First-principles data

Calculations on a neutral nitrogen self-interstitial in ZrN (P63/mmc, hexagonal) (36 atoms per supercell) with r2SCAN meta-GGA yield a density of states within about 0.4 eV of the Fermi level of 0.239 states/eV per atom. With DFT (PBEsol), we obtain for a (100)-oriented surface of AlGaN2 (Pca21, orthorhombic) (8.2-Å-thick slab) a calculated smallest direct gap of 2.127 eV. Calculations on YScNb2O8 (P2, monoclinic) with WC yield a calculated band gap of 3.34 eV. Calculations on a (11-20)-oriented surface of CuPt-ordered In2PAs (R3m, rhombohedral) (8.4-Å-thick slab) with DFT-LDA yield a calculated smallest direct gap of 1.071 eV. Calculations on the (11-20) surface of InGaAlN3 (P3m1) (8.2 Å film) with DFT (PBE) yield a mean distance to the nearest neighbour of 1.924 Å, a distance between the film's outermost nuclei of 7.240 Å and a shortest distance between two atoms of 1.799 Å. Calculations on a (100)-oriented surface of TaNbP2 (Imm2, orthorhombic) (8.3-Å-thick slab) with DFT (PBE) yield a work function of 4.62 eV. With DFT (PBE), we obtain for the neutral silver vacancy (next to 6 Ag and 3 Se) in KAg3Se2 (C2/m, monoclinic) (36 atoms per supercell) a mean outward shift of the defect site's first shell of neighbours of -0.076 Å and a largest shift of a host atom of 0.411 Å. Calculations on a (010)-oriented surface of sinoite (Si2N2O) (8.3-Å-thick slab) with PET-OMat-S (machine-learned potential) yield a surface energy of 2.05 J/m². Calculations on neutral hydrogen at an interstitial site in Cd3Zn2S5 (Cm, monoclinic) (30-atom supercell, referenced to the pure elements) with WC (remark: doubtful: it includes the strain energy of another functional's geometry) yield a defect formation energy of 1.90 eV. With rVV10, we obtain for the neutral sulfur vacancy (site 3 of 4) in MoSTe (P3m1, trigonal) (36 atoms per supercell) a mean outward shift of the defect site's first shell of neighbours of 0.350 Å and a largest shift of a host atom of 1.404 Å. With DFT (PBE), we obtain for LuF3 (P-3m1) a calculated smallest direct gap of 7.033 eV. With DFT (PBE), we obtain for a (110)-oriented surface of V2FePd (P4/mmm, tetragonal) (7.6-Å-thick slab) (remark: doubtful) a surface energy of 2.24 J/m². With PBE+D3(BJ), we obtain for a tellurium dopant on a bromine site in PdBr2 (C2/c, monoclinic) (with 6.25% tellurium) a lattice constant a of 12.41 Å, a lattice constant b of 3.976 Å, a lattice constant c of 6.732 Å, a mean distance from the doped site to its 2 nearest neighbours of 2.533 Å and a change in volume per atom of -1.403 %. Calculations on a sheet of Mg2SnBr6 (C2/m, monoclinic) (2L) with HSE06@PBE yield a calculated band gap of 3.59 eV. Calculations on a gallium dopant on a cadmium site in CdZn3SO3 (Pm, monoclinic) (at a (001) biaxial strain of +1.5% (ordered structure's axes), site fraction 1/4) with DFT (PBEsol) yield a lattice constant a of 5.555 Å, a lattice constant b of 3.516 Å, a lattice constant c of 6.036 Å, a mean distance from the doped site to its 4 nearest neighbours of 2.017 Å and a change in volume per atom of -1.549 %. With DFT (PBEsol), we obtain for a (010)-oriented surface of Sn2Si2Ge3C (Cm, monoclinic) (3.9-Å-thick slab) a work function of 4.53 eV. With DFT (PBE), we obtain for a (110)-oriented surface of FePt2Ni (P4/mmm, tetragonal) (7.7-Å-thick slab) a work function of 5.05 eV. With MS2, we obtain for a (0001) film of Zn (~7 Å thick, outermost Zn replaced by Al) a density of states within about 0.2 eV of the Fermi level of 0.455 states/eV per atom. Calculations on the (11-20) surface of GdY2N3 (P-3m1) (3.4 Å film) with DFT (PBEsol) yield a net moment of 1.17 μB per atom. Calculations on a sheet of ZrSSe (P3m1, trigonal) (2L) with PBE+D3(BJ) yield a cleavage energy of 0.45 J/m². With r2SCAN meta-GGA, we obtain for a neutral O interstitial in CuGaS2 (R-3m) (28-atom cell, from the pure elements) a defect formation energy of -1.01 eV. Calculations on a sheet of Mg4H2O5 (P-3m1, trigonal) (2L) with DFT-LDA yield a mean electron mass of 0.87 electron masses. Calculations on a (001)-oriented surface of rutile SnO2 (P42/mnm, tetragonal) (8.0-Å-thick slab) with revTPSS yield a calculated band gap of 0.72 eV. When SnO2 (P42/mnm) is measured, the band gap is 3.5 eV (n-type electrode). With DFT (PBEsol), we obtain for a (001)-oriented surface of Sc2TaNbO8 (Immm, orthorhombic) (3.4-Å-thick slab) a surface energy of 0.97 J/m².